Calculated properties

trigonal Al2Au2MgBa [P-3m1], La_Ba, sublattice concentration 1/9; DFT-PBEsol; average DOS within approximately ±0.4 eV of the Fermi level: 0.472 states/eV per atom
tetragonal AlPt2CaGe [P4/nmm], Pb_Al, x_Pb = 10%; DFT-HSE06; average DOS within approximately ±0.4 eV of the Fermi level: 0.437 states/eV per atom